| Formula | Space group | System | Theory | Remark | Result |
|---|---|---|---|---|---|
| a-InGaZnO (In:Ga:Zn = 1:3:6) | - | O atom (bonded to 1 In, 1 Ga and 2 Zn; 3.93 Å from the defect) at interstitial H (charge -1; as a hydroxyl; nearest metals Zn at 2.5 Å, Zn at 2.6 Å, In at 2.7 Å, In at 2.8 Å and In at 3.1 Å) | HSE06 on r2SCAN geometries | such values missed their lab check; a learned potential made the glass; metals trap two of the electrons, and in HSE06 such forms are almost never as stable as charge +1 | nuclear quadrupole coupling constant C_Q of ¹⁷O 2.60 MHz |
| TiAl | P4/mmm | free-standing 1.27 nm thick (110) film, indices of the four-atom cell, 9 atomic layers, both faces Al-terminated, 300 K, current along [001] | RPBE on rescaled r2SCAN geometries | not checked against measurements; a lower magnetic state may have been missed | ballistic conductance normalised to width 8.53 G₀/nm; ballistic conductance per unit cross-sectional area 0.516 ×10¹⁵ S/m²; ballistic conductance per area normalized to the bulk value 0.721; ratio of electrical conductivity to that of the bulk for a common constant relaxation time 0.596 |
| tetragonal HfSiO₄ | I4₁/amd | vanadium incorporated on the Hf sublattice, charge -1, spin 1, about Cs symmetry, nucleus: O with 1 Si at 1.59 Å and 1 Hf at 2.00 Å, 2.7 Å from the atom with the most spin | HSE06 hybrid DFT | - | ¹⁷O isotropic hyperfine coupling constant -6.78 MHz; A_dip(¹⁷O) (A∥ = A_iso + 2A_dip) -1.79 MHz; nuclear quadrupole coupling constant of ¹⁷O -3.55 MHz; asymmetry parameter η 0.23; ∫(ρ↑ − ρ↓) dV over the atom's Voronoi cell 0.021 electrons; Ns↑ − Ns↓ in the atom's PAW sphere 0.002 electrons |
| Ga₂O₃ in the amorphous phase | - | O atom (bonded to 3 Ga; 2.68 Å from the defect) at interstitial H (charge -1; as H on metal; nearest metals Ga at 1.6 Å, Ga at 2.0 Å, Ga at 2.7 Å, Ga at 2.9 Å and Ga at 2.9 Å) | HSE06 on r2SCAN geometries | such values missed their lab check; a learned potential made the glass; usually not the lowest form at this charge | nuclear quadrupole coupling constant C_Q of ¹⁷O 5.52 MHz |
| WO3 | P21/c | Sc on W's site | r2SCAN meta-GGA | this charge state isn't settled | shortest Sc–O bond length, q = -3 2.00 Å; displacement of Sc from the lattice site in charge state -3 0.04 Å |
| added Ir atom in a-HfAl₂O₅ | - | q = -1, EF = Eg/2 above the VBM, average of the lowest-energy sites of all cells | r2SCAN+rVV10 on r2SCAN geometries | not checked against measurements; a learned potential made the glass; the glass settled further in some cells | incorporation energy with respect to bulk Ir 3.98 eV; dissolution energy with respect to a free Ir atom -3.60 eV |
| amorphous In-Ga-Zn oxide (In:Ga:Zn = 1:3:2) | - | Zn atom (bonded to 5 O at 1.94 to 2.20 Å), defect-free, quenched sample 8 | HSE06 on r2SCAN geometries | such values missed their lab check; a learned potential made the glass | zinc-67 quadrupolar coupling C_Q 13.8 MHz |
| regular (non-defect) O atom near the interface of an amorphous Al₂O₃ overlayer on SnO(001) | - | 3.8 Å into the amorphous Al2O3 from interface 2, total charge +1, reaction: O-H → H on another O, sought towards the channel's middle | r2SCAN+rVV10 + harmonic transition-state theory | one path at one site in one model; only H's modes are counted; no tunnelling; not checked against measurements | KIE (kH/kD) of the forward reaction at 125 °C 3.1; KIE (kH/kD) of the forward reaction at 400 °C 2.1; hydrogen-to-deuterium isotope effect on the backward reaction rate at 125 °C 3.3; hydrogen-to-deuterium isotope effect on the backward reaction rate at 400 °C 2.3 |
| O vacancy with added H and F near the interface of amorphous Al₂O₃ on amorphous SiO₂ | - | within non-crystalline Al₂O₃, 0.6 Å from interface no. 1 | HSE06 hybrid DFT | one site in one model; a lower structure may be missing; includes a wider rearrangement of the stack; not checked against measurements | energy to remove the bound H and F as free atoms at constant charge +2 8.55 eV; Eb (>0 bound, free-atom H and F reference) with EF at the valence band edge of a-Al₂O₃ 8.55 eV |
| clean Cu(111) | - | C atom (bonded to 3 C) of intact adsorbed (1,3-cyclohexadiene)(methylcyclopentadienyl)iridium, adsorbate coverage of 0.67 per nm² | RPBE ΔSCF on r2SCAN+rVV10 geometries | not checked against measurements; partly dissociated, with a bond stretched by over 18% | core-level C 1s binding-energy shift (relative to C bonded to 3 C and Ir in gaseous Ir(MeCp)(chd), after adding the adsorbate-free surface's work function) -1.66 eV |
| clean Rh(111) | - | ordered monolayer of the phosphonic acid C7H9O3P (R-PO(OH)2 → RPO3H* + ½ H2, R = benzyl), grafting density 4.6 molecules/nm², 2 per simulation cell | BEEF-vdW on rev-vdW-DF2 geometries | this kind of calculation missed its lab check; such changes were mostly too negative | overlayer-induced change in work function ΔW -1.64 eV |
| otherwise H-covered 3C-SiC(001)-2×1 | - | reaction SiCl4(g) → SiCl3* + Cl* (dissociative adsorption) at the two atoms of one dimer (bare Si and bare Si), slab model with a 1.52 nm² lateral cell | rev-vdW-DF2//r2SCAN+rVV10 | not checked against measurements | adsorption energy before reaction (negative if bound) -0.40 eV; product energy referenced to the separated reactants -2.63 eV |
| V_Si + 4 H near the SiO₂/Si₀.₇₅Ge₀.₂₅(110) interface, Si₀.₇₅Ge₀.₂₅ strained to the Si lattice | - | distance from interface 1 into the Si₀.₇₅Ge₀.₂₅: 2.9 Å | HSE06 hybrid DFT | one site in one model; not checked against measurements | binding energy (positive if bound) relative to 4 separate atoms of interstitial H 9.5 Å into the Si0.75Ge0.25 (Fermi level at the CBM of Si0.75Ge0.25) 5.86 eV |
| monoclinic ZnGaInO₄ | P2/m | complex formed by a Zn-on-Ga antisite and W incorporated on the In sublattice, row-type Ga/Zn arrangement, defect charge +1, spin state 1/2, In position with CN = 6 (O ligands, mean distance 2.19 Å), roughly C1-symmetric | DD-PBE0 on HSE06 geometries | - | N↑ − N↓ summed over all Ga atoms 0.01 electrons; N↑ − N↓ summed over all In atoms 0.03 electrons; N↑ − N↓ summed over all O atoms 0.19 electrons; N↑ − N↓ summed over all W atoms 0.77 electrons; N↑ − N↓ summed over all Zn atoms 0.01 electrons |
| YAG (Y3Al5O12) | Ia-3d | P on O's site | r2SCAN meta-GGA | - | shortest P–O bond length, q = +7 1.51 Å; displacement of P from the lattice site in charge state +7 1.53 Å |
| GaN | - | Ca incorporated on the Ga sublattice, charge +1, spin 1, about Cs symmetry, nucleus: Ga with 4 N at 1.93 to 1.95 Å, 4.68 Å from the atom with the most spin, mean of 2 alike | PBEsol on HSE06 geometries | the sign means little, as η is near 1 | ⁶⁹Ga quadrupole coupling constant 2.79 MHz |
| a-InGaZnO (In:Ga:Zn = 3:1:1) | - | O atom (bonded to 3 In and 1 Zn at 1.99 to 2.37 Å), no defects, quench #5 | HSE06 on r2SCAN geometries | such values missed their lab check; a learned potential made the glass | nuclear quadrupole coupling constant C_Q of ¹⁷O -2.83 MHz |
| glassy SiO_x at x = 1.75 (Si₄₀O₇₀ structural model) | - | one NH3 molecule, static geometry at the minimum-energy site of one simulation cell, centre 2.4 Å from the closest atom of the guest-free glass, closest contact N···Si = 2.04 Å | r2SCAN+rVV10 | the glass is a bond-switching model | highest harmonic vibrational wavenumber of the guest in the rigid glass 3540 cm⁻¹; 2nd highest harmonic frequency of the guest (host atoms fixed) 3530 cm⁻¹; 3rd highest harmonic frequency from the guest-only partial Hessian 3420 cm⁻¹; 4th highest harmonic vibrational wavenumber of the guest in the rigid glass 1630 cm⁻¹; 5th highest harmonic vibrational wavenumber of the guest in the rigid glass 1620 cm⁻¹; 6th highest harmonic vibrational wavenumber of the guest in the rigid glass 1300 cm⁻¹ |
| cubic Al₂Pt | Fm3̄m | cubic fluorite, compressed along [111] with the remaining strain components free to relax | r2SCAN meta-GGA | - | effective elastic modulus of the slowest sound wave at a compressive strain of 4% 23.7 GPa; effective elastic modulus of the slowest sound wave at a compressive strain of 6% 7.4 GPa |
| β-Si₃N₄ | - | complex formed by Mg incorporated on the Si sublattice and Hf incorporated on the Si sublattice, charge -1, spin 1/2, about Cs symmetry, nucleus: Si with 4 N at 1.64 to 1.77 Å, 3.43 Å from the atom with the most spin, mean of 2 alike | r2SCAN on HSE06 geometries | - | ∫(ρ↑ − ρ↓) dV over the atom's Voronoi cell 0.001 electrons |
| In-O bond breaking by H₃PO₄(aq) in In₂O₃ modeled as an In(OH)F(H₂O)-OIn(OH)₂(H₂O) cluster | - | with 3 extra explicit water molecules and 1 M etchant, route where the new group first attaches to the metal | ωB97M-V/SMD//B3LYP-D4 | this method missed its lab check; the metal has fewer neighbors than in many solids, so may react far more easily than its film; the metal may hold too few waters; ωB97M-V's barriers on metals are below measured ones; forms with a further bridge, which can be much lower, were left out | gas-phase electronic contribution to the activation free energy at 25 °C 14.5 kJ mol⁻¹; continuum solvation contribution to the Gibbs energy of activation at 25 °C 26.8 kJ mol⁻¹; ΔZPE term of the free-energy barrier ΔG‡ at 25 °C 2.5 kJ mol⁻¹; thermal enthalpy term in the activation free energy at 25 °C -4.2 kJ mol⁻¹; entropic contribution (−TΔS‡) to the Gibbs free energy of activation at 25 °C 8.6 kJ mol⁻¹ |
| rhombohedral YOF | - | Ag interstitial | r2SCAN with HSE06 band edges | a lower state may be missing; less sure for a partly filled d or f shell; the carriers may be the host's own; a charge may not be stable; the host's gap may be too narrow | transition level ε(+/2+) measured from the VBM 0.92 eV; transition level ε(+/2+) measured down from the CBM 5.72 eV |
| Cl-terminated Si₀.₅Ge₀.₅(100)-(2×1) surface with one Cl per dimer atom | - | etch step (*Si)GeCl3 + Cl(g) → *Si• + GeCl4(g) (Cl• breaking the last Ge-Si back bond, from the Ge side; once the site has reacted with 2 Cl2), initial bond lengths at one Ge site: Ge–Cl 2.17, 2.17, 2.17 Å, Ge–Si 2.52 Å, cell area 1.22 nm² | HSE06-D3(BJ)//r2SCAN+rVV10 | not checked against measurements; includes the strain of a crowded layer; one random arrangement of the alloy; without the halogen atom's spin-orbit coupling | adsorption energy before reaction (negative if bound) -0.29 eV; reaction energy at infinite separation of both reactants and products -3.14 eV |
| gas-phase ligand-exchange intermediate (reactants MoO₂F₂ + TiCl₄, products MoO₂ClF + TiCl₃F) | - | singlet, with both the reactant and the product bonds | PBE0-D3(BJ)//ωB97X-D3(BJ) | not checked against measurements | relative enthalpy ΔH at 298 K (isolated reactants taken as zero) -14.7 kJ mol⁻¹ |